With r2SCAN meta-GGA, we obtain for hexagonal La2O3 an isotropic shear modulus μ (Hill approximation) of 42.72 GPa, an E_VRH of 114.8 GPa, a C11 of 212.4 GPa, a C12 of 127.0 GPa, a C13 of 85.19 GPa and a C33 of 133.8 GPa.